Calculated properties

When ordered TiSe$_{1.5}$Te$_{0.5}$ in P$\bar{6}$m2, hexagonal is calculated with SCAN+rVV10 (remark: doubtful: it includes the strain energy of another functional's geometry), the formation energy is -1.00 eV per atom.

We ran DFT-r2SCAN on MnSrCl4 in P2/m (constrained to the CaMnCl4 lattice) and found that its magnetic moment is 0.83 μB per atom.

We ran DFT-r2SCAN on Mg$_4$MnCd$_3$S$_4$Te$_4$ in Cm, monoclinic and found that its volume is 28.4 Å³ per atom.

We ran DFT (LDA) on WSn$_2$S$_4$Se$_2$ in C2/m, monoclinic and found that its calculated band gap is 0.00 eV.

When ZnSnHg$_4$S$_2$Se$_4$ in Cm, monoclinic is calculated with DFT-PBEsol, the formation energy is -0.26 eV per atom.

We ran TASK on LaCoH$_5$ in Immm, orthorhombic (under 6 GPa) and found that its calculated band gap is 0.00 eV.

We ran DFT-r2SCAN on SnTiO$_4$ in Cc, monoclinic and found that its volume is 23.9 Å³ per atom.

We ran MACE-MPA-0 (machine-learned potential) on Ni$_5$Ag$_3$ in Pmm2, orthorhombic and found that its shear modulus (Hill average) is 42.10 GPa, its Young's modulus (Hill average) is 113.7 GPa, its Poisson's ratio (Hill average) is 0.350, its longitudinal speed of sound in a polycrystal is 4.394 km/s, its transverse speed of sound in a polycrystal is 2.112 km/s and its elastic Debye temperature is 296.4 K.

We ran DFT-HSE06 on Be$_3$CdHg$_3$S$_7$ in R3m, rhombohedral and found that its calculated smallest direct gap is 1.214 eV.

When In$_6$Rh$_2$Pt in P$\bar{3}$m1, trigonal is calculated with DFT-PBEsol, the formation energy is -0.22 eV per atom.

We ran MEAM (force field) on FeMn$_3$Ni$_3$ in R3m, rhombohedral (under uniaxial strain of +0.8% in the [0001] direction) and found that its energy relative to the unstrained cell is 0.449 meV/atom and its uniaxial stress, positive in tension is 1.549 GPa.

When BeCAs$_2$ in I$\bar{4}$2d, tetragonal is calculated with PBE0-1/3, the calculated band gap is 1.22 eV.

We ran SevenNet-l3i5 (machine-learned potential) on ordered AgAl$_{0.25}$Ga$_{0.75}$Se$_2$ in C2, monoclinic and found that its volume is 25.7 Å³ per atom.

When Zr2Ni4ZnAl in P-3m1 is calculated with SevenNet-0 (machine-learned potential), the volume is 14.8 Å³ per atom.

When V$_2$Sn$_3$Se$_{10}$ in P$\bar{3}$m1, trigonal is calculated with PBEsol+DMFT, the largest lasting moment of a d shell in the paramagnet is 1.233 μB, the largest instantaneous moment of a d shell is 2.071 μB and the mass enhancement of the quasiparticles is 2.091.

We ran DFT-PBEsol on Fr$_3$CuAg$_2$Bi$_2$ in P$\bar{1}$, triclinic (P$\bar{1}$ ordering, 33% unlike pairs) and found that its formation energy is -0.13 eV per atom.